Simulation summary

1. one adsorbed Pt atom on the bare (100) surface of MgO: r2SCAN+rVV10 closest O separation at the energetically most favourable adsorption site 1.95 Å, vertical distance above the outermost atom of the clean surface, at the minimum-energy site 1.91 Å, Bader charge q in the most favorable site -0.40 e, magnitude of the Hirshfeld atomic spin population N↑ − N↓ of the adatom at the minimum-energy site 0.00 Bohr magnetons